Simulation summary

Task: estimate the r2SCAN+D3(BJ) result for Cs2MgZnTl2F8 (Amm2).
Answer: electron effective mass 0.62 m₀

Q: What does PBEsol+D3(BJ) give for Zn2Cd3S2Se3 (R3m)?
A: The electron effective mass is 0.09 m₀.

Q: What does DFT-r2SCAN give for Rh4Bi3PS4 (R3)?
A: The electron effective mass is 0.46 m₀.

Q: What does r2SCAN+D3(BJ) give for CaPS3 (R-3)?
A: The electron effective mass is 0.91 m₀.